Simulation summary

orthorhombic MgSc3Au2 intermetallic (space group Pmc21, #26), V_{Mg}^0, calculated in a cell of 24 atoms by r2SCAN meta-GGA -> DOS within ~0.4 eV of EF 0.740 states/eV per atom
tetragonal ordered WRu3Si0.5Ge1.5 (space group I4mm, #107) by DFT (PBEsol) -> DOS within ~0.4 eV of EF 0.485 states/eV per atom, formation energy referenced to the P4/mmm phases of WRu3Si2 and WRu3Ge2 7.973 meV per atom
L12 Pt3Ag, Sr_{Ag}, sublattice concentration 1/8 by rMS-RPBEl -> DOS within ~0.4 eV of EF 0.890 states/eV per atom
Zr2MoAu (space group P4/mmm) by v2-sregTM -> DOS within ~0.4 eV of EF 0.793 states/eV per atom
tetragonal NbWMo14 intermetallic (space group P4/mmm, #123), Nb_{Mo}^0 (site 2 of 5), calculated in a cell of 32 atoms by r2SCAN meta-GGA -> DOS within ~0.4 eV of EF 0.519 states/eV per atom
Ta2W3Mo2 (space group C2/m), Hf substituting for Ta, 1 in 8 by DFT-LDA -> DOS within ~0.4 eV of EF 0.595 states/eV per atom
L12 Ni3Fe (space group Pm-3m), Ru substituting for Fe, 1 in 8 by optB86b-vdW -> DOS within ~0.4 eV of EF 1.005 states/eV per atom, spin polarization around the Fermi energy -54.77 %, net magnetic moment of the simulation cell (spin only) 36.5 μ_B, maximum local spin moment 2.919 μ_B
1T-tantalum disulfide by DFT-LDA -> DOS within ~0.4 eV of EF 0.475 states/eV per atom
Ti5Mo3Al4N4 (space group P3m1), Cd substituting for Al (site 1 of 4), 25% Cd by DFT (PBEsol) -> DOS within ~0.4 eV of EF 0.586 states/eV per atom
hexagonal Mn3Co intermetallic (space group P63/mmc, #194) by DFT (PBEsol) -> DOS within ~0.4 eV of EF 1.097 states/eV per atom
orthorhombic ScZrGa4 intermetallic (space group Imm2, #44) by r²SCAN+SOC -> DOS within ~0.4 eV of EF 0.381 states/eV per atom
tetragonal CrFe2Al intermetallic (space group P4/mmm, #123), W_{Cr}, sublattice concentration 1/8 by r2SCAN meta-GGA (remark: doubtful: the cells may be in different spin or electronic states, so their differences needn't come from the stated change) -> DOS within ~0.4 eV of EF 0.694 states/eV per atom, spin polarization around the Fermi energy 32.89 %, net magnetic moment of the simulation cell (spin only) 8.777 μ_B, maximum local spin moment 1.399 μ_B
ScRhCu2 (space group P4/mmm), neutral Rh-on-Cu antisite, 32-atom cell by HSE12s -> DOS within ~0.4 eV of EF 0.146 states/eV per atom
trigonal Sc3Pt3CuGe2 (scandium platinum copper germanide) (space group P31m, #157), Y_{Sc}, sublattice concentration 1/9 by r²SCAN+SOC -> DOS within ~0.4 eV of EF 0.479 states/eV per atom
tetragonal ordered BaIrSn0.5Si0.5 (space group P4mm, #99), Bi_{Sn}, sublattice concentration 1/4 by r2SCAN meta-GGA -> DOS within ~0.4 eV of EF 0.565 states/eV per atom
trigonal Ba2Zn6Sn3 intermetallic (space group P31m, #157), Cs_{Ba}, sublattice concentration 1/6 by DFT (PBEsol) -> DOS within ~0.4 eV of EF 0.297 states/eV per atom
rocksalt hafnium carbide (space group Fm-3m, #225), Br_{C}, sublattice concentration 1/16 by HSE06 hybrid DFT -> DOS within ~0.4 eV of EF 0.161 states/eV per atom
alpha-iron disilicide, Sb_{Si}, sublattice concentration 1/36 by HSE06 hybrid DFT -> DOS within ~0.4 eV of EF 0.285 states/eV per atom
rhombohedral La2Ru3Ni intermetallic (space group R-3m, #166) by vdW-DF-C09 (remark: doubtful: the average over energy may be far from the value at the Fermi level itself, and can even change the other way) -> DOS within ~0.4 eV of EF 0.968 states/eV per atom
hexagonal LaGa3 intermetallic (space group P63/mmc, #194) by HSE12s -> DOS within ~0.4 eV of EF 0.248 states/eV per atom
cubic nickel disilicide (NiSi2) (space group Fm-3m, #225), Pb_{Ni}, sublattice concentration 1/16 by HSE06 hybrid DFT -> DOS within ~0.4 eV of EF 0.267 states/eV per atom
L21 ZrAu2In, O_{i}^0, calculated in a cell of 32 atoms by DFT-LDA -> DOS within ~0.4 eV of EF 0.406 states/eV per atom
Co2FeSi (space group Fm-3m), Ni substituting for Si, 1 in 8 by r2SCAN meta-GGA -> DOS within ~0.4 eV of EF 0.336 states/eV per atom, spin polarization around the Fermi energy -1.99 %, net magnetic moment of the simulation cell (spin only) 46 μ_B, maximum local spin moment 3.053 μ_B
CoRe2O8 (space group P-3m1) by DFT-LDA -> DOS within ~0.4 eV of EF 0.321 states/eV per atom, spin polarization around the Fermi energy -98.75 %, maximum local spin moment 2.492 μ_B